First-principles data

Q: What does HSE06@PBE give for the (11-20) surface of wurtzite BP (P63mc) (14.4 Å film)?
A: The calculated band gap is 1.52 eV.
In experiments on bulk BP (adamantine, F-43m), the band gap is 2.0 eV (300 K).